Calculated properties

## SnSiO4 (C2221), (110) surface, 10.2 Å film
PBE0@PBE results
electron affinity: 5.11 eV

## LiCuS<sub>2</sub> (Pnnm, #58), (100) surface plane, 8.8 Å slab
PBEsol results
electron affinity: 5.16 eV

## InGaS<sub>2</sub> (R3m, #160), two-dimensional structure, 2-layer stack
PBE+D3(BJ) results
remark: doubtful
electron affinity: 4.32 eV

## K4ZnP2 (R-3m), (11-20) surface, 14.2 Å film
PBE results
electron affinity: 2.31 eV

## Pb<sub>5</sub>S<sub>4</sub>Se (Immm, #71), (010) surface plane, 5.9 Å slab
LDA results
electron affinity: 3.25 eV

## MgTe (Fm-3m, #225), (001) surface plane, 11.9 Å slab
HSEsol results
electron affinity: 4.16 eV

## ferroelectric LiNbO<sub>3</sub> (R3c, #161), (11-20) surface plane, 5.1 Å slab
HSE06@PBE results
electron affinity: 2.01 eV
experiment: LiNbO3 (R3c): electron affinity = 1.5 eV

## WMo<sub>2</sub>S<sub>3</sub>Se<sub>3</sub> (Cm, #8), two-dimensional structure, 2-layer stack
PBE+D3(BJ) results
remark: doubtful
electron affinity: 3.51 eV

## ZnSn<sub>3</sub>O<sub>4</sub>, two-dimensional structure
PBE+D3 results
remark: doubtful
electron affinity: 2.48 eV

## BiSbSe<sub>3</sub> (R3m, #160), two-dimensional structure, 2-layer stack
LDA results
electron affinity: 5.17 eV

## In<sub>2</sub>Ga<sub>2</sub>P<sub>3</sub>As (R3m, #160), (11-20) surface plane, 4.1 Å slab
HSE06 results
electron affinity: 3.35 eV

## gamma-GaSe (R3m, #160), two-dimensional structure, 2-layer stack
LDA results
electron affinity: 4.06 eV
experiment: GaSe (phase not stated): electron affinity = 3.35 eV

## GeSe<sub>2</sub> (Fdd2, #43), (100) surface plane, 12.8 Å slab
PBE results
electron affinity: 4.25 eV

## MgZnO<sub>2</sub> (R-3m, #166), (11-20) surface plane, 4.5 Å slab
HSE06@PBE results
electron affinity: 3.67 eV

## HfWO<sub>4</sub> (Pmn2<sub>1</sub>, #31), (100) surface plane, 6.1 Å slab
PBE results
electron affinity: 3.39 eV

## YSc4N5 (I4/m), (001) surface, 4.6 Å film
PBEsol results
electron affinity: 2.74 eV

## 2H-SnS2 (P-3m1), sheet, 4 layers
HSE06@PBE results
electron affinity: 4.94 eV
experiment: SnS2 (P-3m1): electron affinity = 4.24 eV

## CoCl<sub>2</sub> (P-3m1, #164), two-dimensional structure, 2-layer stack
TPSS results
electron affinity: 5.60 eV

## MnBiSbTe<sub>4</sub> (R3m, #160), two-dimensional structure, 1-layer-thick film
r2SCAN+rVV10 results
electron affinity: 3.96 eV

## WMoS<sub>2</sub>Se<sub>2</sub> (Cm, #8), two-dimensional structure, 3-layer stack
PBE+D3(BJ) results
remark: doubtful
electron affinity: 3.88 eV

## GeSe, two-dimensional structure
PBE results
electron affinity: 3.39 eV

## Sn<sub>2</sub>Sb<sub>2</sub>SeTe<sub>4</sub> (Cm, #8), (010) surface plane, 12.2 Å slab
r²SCAN results
electron affinity: 4.02 eV

## GaAlP2 (P-4m2), (100) surface, 13.6 Å film
PBEsol+D3 results
electron affinity: 4.56 eV

## In<sub>2</sub>SeS (P-3m1, #164), two-dimensional structure, 1-layer-thick film
rSCAN results
remark: doubtful
electron affinity: 4.29 eV